Simulation summary

OH-terminated α-quartz SiO2(0001) (geminal silanols, 9.7 OH/nm²), etch step (*O)SiF3 + PF3(g) → *OPF2 + SiF4(g) (PF3 breaking the last Si-O back bond; once the site has reacted with 1 HF), 1.44 nm² cell by transition-state theory on r2SCAN+rVV10 (remark: this method missed its lab check on barriers) => log10 of the elementary-step rate per free surface site in s⁻¹ from the gas at p = 1 Torr and T = 25 °C -35.7, log10 of the elementary-step rate per free surface site in s⁻¹ from the gas at p = 1 Torr and T = 250 °C -20.7, log10 of the elementary-step rate per free surface site in s⁻¹ from the gas at p = 1 Torr and T = 600 °C -12.5, log₁₀ of the surface reaction rate constant k (s⁻¹) from the adsorbed state at 25 °C -28.2, log₁₀ of the surface reaction rate constant k (s⁻¹) from the adsorbed state at 250 °C -11.9